| Crystal | System | Theory | Remark | Infrared band strength per cell for out-of-plane polarisation [km/mol] |
|---|---|---|---|---|
| hydroxylated α-cristobalite SiO2(101) (single silanols, 4.9 OH/nm²) | band of the bend of OH bonded to Si (mixed with the Si-O stretch of OH bonded to Si; motion of the slab's own bonds; 2 modes per cell) at the reacting site before the step O-HfI3* + H2O → O-HfI2(OH)* + HI (earlier: HfI4 binds at O-H and loses I as HI), in-plane cell area of 1.6 nm² | PBEsol | not checked against measurements | 130 |